First-principles data

Formula & System & Method & Remark & Result \\
\hline
the aqueous equilibrium [SiO2F2]²⁻ + HF + H2O ⇌ [SiF3(OH)3]²⁻ & - & ωB97M-V/SMD//B3LYP-D4 with 12 explicit outer waters plus a DLPNO-CCSD(T) correction found without them & not checked against measurements, and ωB97M-V/SMD's mean absolute error on binding constants is 1.8 log units & log10 equilibrium constant (25 °C) 3.0 \\
Pt(111) (clean surface) & reaction HfCpCl3 → C5H4Cl3Hf* + H* (by C-H scission; HfCpCl3 = trichloro(cyclopentadienyl)hafnium), in-plane cell area 1.07 nm² & optB88-vdW//r2SCAN+rVV10 & r2SCAN+rVV10 missed its lab check on barriers; its electronic state is in doubt & activation barrier from the adsorbed state 0.78 eV; apparent activation energy relative to the separated reactants -0.74 eV \\